Computed values

At the optB88-vdW level, hexagonal CdSnTe2 in P-6m2 shows an E_form of -0.1 eV/atom.

At the DFT-r2SCAN level, trigonal SrMg2As2 in P-3m1 shows a ρ_calc of 3.800 g cm⁻³, an average nearest-neighbor distance of 2.779 Å, a lattice parameter along the a axis of 4.411 Å, a c-axis lattice parameter of 7.421 Å and a mean distance d_avg of the 4 nearest atoms from the Mg site of 2.681 Å.

At the SevenNet-0 (machine-learned potential) level, tetragonal SrRu2As2 in I4/mmm (-1% uniaxial strain along [100]) shows a lowest zone-centre optic mode frequency (negative when imaginary) of 50.54 cm^-1.

According to PBE+D3, trigonal Mg3S2Se in P-3m1 (-2% biaxial strain in the (11-20) plane) has a calculated min. direct gap of 3.181 eV.

At the DFT-HSE06 level, trigonal HfSi5C6 in P3m1 shows a calculated min. direct gap of 2.065 eV.

At the PET-OMAD-S (machine-learned potential) level, rhombohedral ZnGeN2 in R3m (-1.6% biaxial strain in the (0001) plane) shows an E_strained − E_unstrained of 6.685 meV/atom and an average in-plane normal stress (+ tensile, − compressive) of -5.910 GPa.

According to MACE-MPA-0+D3(BJ) (machine-learned potential), tetragonal In3P2As in I-4m2 has a lowest zone-centre optic mode frequency (negative when imaginary) of 58.28 cm^-1.

According to PW91, cubic ZrMn2 in Fd-3m (on the lattice of ZrV2) has a calculated VBM–CBM gap of 0.0 eV.

At the vdW-DF2 level, orthorhombic Zr2CoNiIn in Cmmm (+1.5% biaxial strain in the (001) plane) shows a calculated VBM–CBM gap of 0.0 eV.

At the r2SCAN+D3(BJ) level, monoclinic B3AlP4 in Cm shows a hole effective mass mh* harmonically averaged over directions of 0.326 m0.

At the DFT-PBEsol level, Ba2ZrTiO6 in Fm-3m (+1.5% uniaxial strain along [110]) (remark: doubtful: the result may have an error that comes from the set-up or the analysis) shows a conduction-band effective mass of 0.59 m0.

According to DFT-PBEsol, B2 CuSc in Pm-3m has an electronic DOS in a window of about ±0.2 eV centered on the Fermi energy of 0.700 states/eV per atom, an average vF of 4.804 10⁵ m/s, a direction-averaged ωp of 5.076 eV and a direction-averaged ρλ of 9.883 10⁻¹⁶ Ω m².

At the PBE+D3 level, monoclinic InAlN2 in Cm (+2.4% uniaxial strain along [010]) shows a conduction-band effective mass of 0.18 m0.

According to DFT-PBE, orthorhombic SiGe in Pmma has an E_form of 0.0 eV/atom.

According to PET-OMAD-S (machine-learned potential), tetragonal TaCuAl2 in I4/mmm (on the lattice of TaTiAl2) (remark: without LO-TO splitting) has a highest Γ-point phonon frequency of 296 cm^-1.

At the PBE+D3(BJ) level, rhombohedral InGaSe2 in R3m (+1.2% uniaxial strain along [11-20]) shows a calculated min. direct gap of 0.274 eV.